Crystal & Symmetry & Case & Functional & Mean Bader charge on 2 Sc atoms at 2.2 Å from the defect centre [e] & Mean Bader charge on 3 O atoms at 2.2 Å from the defect centre [e] & Bader charge of one O atom 2.3 Å from the defect center [e] & Bader charge of one Sc atom 2.3 Å from the defect center [e] & Mean Bader charge on 2 O atoms at 2.4 Å from the defect centre [e] & Bader charge of one Sc atom 2.5 Å from the defect center [e] \\
\hline
cubic scandia & Ia$\bar{3}$ & nearest-neighbor $\mathrm{H_{i}}$–$\mathrm{H_{i}}$ pair, q = 0 & r2SCAN & 2.08 & -1.37 & -1.37 & 2.07 & -1.38 & 2.06 \\